Formula  System  Method  ZPE(TS) − ZPE(adsorbed reactant) [eV]  ZPE correction to the transition-state energy relative to the separated reactants [eV]  Zero-point contribution to the pre-reaction co-adsorption energy of the two molecules [eV]  Change in zero-point energy from isolated reactants to isolated products [eV]
(101)-oriented SiO2 in the alpha-cristobalite phase with 4.9 surface Cl atoms per nm²  etch step (*O)2SiCl2 + HCl(g) + H2O(g) → (*O)SiCl3 + *OH + H2O(g) (HCl breaking the Si-O back bond, with H2O as the proton's relay; once the site has reacted with 1 HCl), lateral cell size: 1.63 nm²  r2SCAN+rVV10  0.06  0.18  0.12  0.12